According to r2SCAN meta-GGA, the (010) surface of GaNbO4 in Pnc2 (7.0 Å film) has an electron affinity of 5.69 eV.